compound  space group  case  method  193 nm extinction ratio as a wire-grid polarizer [dB]  wire-grid polarizer transmittance at 193 nm [%]
BaBiO2I  Pnma  -  Meep, on r²SCAN with the gap of HSE06  39.2  25
L12 MnNi3  Pm-3m, no. 221  -  Meep, on r²SCAN  10.8  26
CoFe2Te3  Pmmn  -  Meep, on r²SCAN with the gap of HSE06  33.8  26
Mg5ZrTa2N8  Cm  -  Meep, on r²SCAN with the gap of HSE06  34.6  20
r-boron nitride  -  -  Meep, on r²SCAN with the gap of HSE06  33.0  14
Ba16Ga8TaNb7O48  P3m1, no. 156  -  Meep, on r²SCAN with the gap of HSE06  40.6  28
CdZn3Sb8O16  P222, no. 16  gap: HSE06, wavelength: 193, period: 100, width: 30, height: 150  Meep, on r²SCAN with the gap of HSE06  31.7  29
gamma-silver(I) iodide  -  -  Meep, on r²SCAN+rVV10 with the gap of HSE06  38.0  19